Cu(iPr-amd)(g) + Zn(C2H5)2(g) → Cu(C2H5)(g) + Zn(iPr-amd)(C2H5)(g), iPr-amd: N,N'-diisopropylacetamidinate by ωB97M-V//ωB97X-D3(BJ) (remark: not checked against measurements) -> Gibbs energy of reaction at 200 °C and 1 bar -25.1 kJ/mol, Gibbs energy of reaction at 300 °C and 1 bar -24.2 kJ/mol, Gibbs energy of reaction at 400 °C and 1 bar -23.2 kJ/mol